First-principles data

According to r2SCAN+rVV10, KSmGeSe4 (space group P21) has a K 3p orbital occupancy per atom of 6.0, an occupied K 3p band centre relative to the VBM of -13.32 eV, a Sm 5d orbital occupancy per atom of 1.8, a Ge 4s orbital occupancy per atom of 1.2, an occupied Ge 4s band centre relative to the VBM of -9.40 eV and a Ge 4p orbital occupancy per atom of 2.3.